Calculations on AuPdZn4 [C2/m] with r²SCAN yield a bandwidth of hyperbolic dispersion of 0.00 eV and a mean interband ε″ (800–2500 nm) of 34.
With r²SCAN, we obtain for AlRhY2 [P2_1/m] a bandwidth of hyperbolic dispersion of 0.00 eV and a mean interband ε″ (800–2500 nm) of 45.